Simulation summary

Task: estimate the GFN1-xTB (tight binding) result for GaAl4As5 [R3m] (+1.2% biaxial strain in the (0001) plane).
Answer: volume 22 Å³ per atom

Q: What does vdW-DF-cx give for Ag5CuSn2 [Pmm2] (-1% biaxial strain in the (010) plane) (remark: doubtful)?
A: The energy relative to the unstrained cell is 1.723 meV/atom.

Task: estimate the DFT (PBE) result for Nb4Co2B [Fd-3m].
Answer: lattice constant a 11.81 Å

Task: estimate the DFT (PBEsol) result for α-quartz SiO2 (at 3 GPa) (remark: doubtful).
Answer: hole mass (harmonic mean over directions) 3.139 m_e